## monoclinic Pb5ZnS5Te [#8]
PET-OMat-S (machine-learned potential) results
formation energy: -0.5 eV per atom

## cubic MnZn3O4 [#215]
DFT (r2SCAN) results
density: 5.390 g/cm³
mean distance to the nearest neighbour: 1.983 Å
lattice constant a: 4.596 Å
mean distance from Zn to its 4 nearest neighbours: 1.976 Å
mean distance from Mn to its 4 nearest neighbours: 2.034 Å

## CaTl2I4 [C2/m], at 3 GPa
DFT-PBEsol results
lowest optical phonon at the zone centre (negative if imaginary): 23.73 cm⁻¹
mean electronic relative permittivity: 6.505
long-wavelength refractive index (mean over directions): 2.550

## Na2InGaSe4 [I-4], at 0.5 GPa
PET-OMat-S (machine-learned potential) results
volume: 29 Å³ per atom

## orthorhombic NiGe [Pnma], +2% uniaxial strain along [001]
DFT (r2SCAN) results
lowest optical phonon at the zone centre (negative if imaginary): 104.2 cm⁻¹

## tetragonal CrZnAl2 [#119]
hybrid DFT (HSE06) results
remark: doubtful: a missing or small moment may come from starting with too little spin, or none
shear modulus (Hill average): 97.75 GPa
Young's modulus (Hill average): 236.8 GPa
elastic constant C11: 221.1 GPa
elastic constant C12: 126.9 GPa
elastic constant C13: 64.50 GPa
elastic constant C33: 276.3 GPa

## PtIrNi2Al4 [Pmm2]
MS-B86bl results
volume: 13 Å³ per atom

## monoclinic TaNbAsBi [#7]
DFT (r2SCAN) results
volume: 20 Å³ per atom